{"formula": "B4 MgO", "xc": "r2SCAN", "magnetization M [Bohr magnetons per atom]": 0.0}